reduced-density amorphous InGaZnO4 (ρ = 4.75 g cm⁻³), O atom (bonded to 1 In, 1 Ga and 2 Zn; 3.47 Å from the defect) at interstitial H (charge +1; as a hydroxyl; nearest metals Zn at 2.4 Å, Ga at 2.5 Å, Ga at 2.6 Å, In at 2.8 Å and In at 3.0 Å) by HSE06 on r2SCAN geometries (remark: such values missed their lab check; a learned potential made the glass; includes a lasting rearrangement of the glass) → ¹⁷O C_Q -2.48 MHz